DFT results

| crystal | space group | case | theory | remark | result |
|---|---|---|---|---|---|
| Ga1.875Y0.125Se3 | Cc, No. 9 | configurationally random alloy | r2SCAN | - | E_f -0.8 eV per atom |
| intermetallic Nb2RuPtSn2 | I-42d, No. 122 | (0 0 1) facet, terminated by half a plane of RuPt, with Nb2Sn2 beneath | r2SCAN | - | electron work function 4.0 eV |
| La4SnBi2 | I-42d | (001) surface, ending in half a plane of La over Sn and, on the other side, ending in half a plane of La over 2 Bi | r²SCAN+rVV10 | - | mean surface excess energy per unit area 0.94 J/m2; mean direction-averaged surface stress (tensile positive) 0.2 N/m |
| Bi2Te2O5(TeO3)2 | P2_1/c, No. 14 | (0 1 1) facet, O-terminated, with BiTeO, O and TeO beneath, from the bulk band edges | r2SCAN | - | E_vac − E_VBM 5.8 eV |
| mercury cadmium telluride (HgCdTe2) | P-4m2, No. 115 | Cd diffusion via vacancies, ion charge: 2, path: the easiest | HSE06 on a learned potential's paths | - | diffusion energy barrier 1.13 eV |
| iridium vanadium oxide (IrV3O9) | C2/c, No. 15 | vanadium-on-Ir antisite defect | r²SCAN with HSE06 band edges | further charges may be stable | double donor level (2+/+) above E_v 0.06 eV; double donor level (2+/+) below E_c 1.61 eV; donor level (+/0) above E_v 0.69 eV; donor level (+/0) below E_c 0.98 eV |
| alpha-AgGaO2 | R-3m | N on O's site, in equilibrium with the phases into which the crystal would decompose | r²SCAN with HSE06 band edges | further charges may be stable | formation energy with the Fermi level at midgap 4.52 eV |
| Na2Cu5Si4O14 | P-1, No. 2 | (1 2 2) facet, terminated by O (out of SiO), with O, Si, Si (out of SiO) and O beneath | r2SCAN | - | change in distance of the outermost O atoms from the slab midplane on relaxation -1.56 Å |
| yttrium germanide (Y4Ge3) | I-43d, No. 220 | (1 0 0) facet, terminated by half a plane of Y, with 2 Ge beneath | r2SCAN | - | electron work function 3.7 eV |
| BaVO3Cl | Pnma, No. 62 | (1 0 0) facet, Ba-terminated, with O beneath, from the bulk band edges | r2SCAN | - | conduction band minimum below the vacuum level 3.0 eV |
| GaTeCl | Pnnm, No. 58 | Cl(Te) center, in the growth regime where the defect forms most readily | r²SCAN+rVV10 with HSE06 band edges | - | defect formation energy of the +1 charge state for E_F at the valence band edge -0.10 eV; defect formation energy of the 0 charge state for E_F at the valence band edge 1.65 eV; defect formation energy of the -1 charge state for E_F at the valence band edge 3.15 eV; defect formation energy of the -2 charge state for E_F at the valence band edge 6.24 eV; defect formation energy of the -3 charge state for E_F at the valence band edge 9.53 eV |
| ZnGe0.375Si0.625P2 | I-42d | random alloy | r2SCAN | - | E_f -0.4 eV per atom |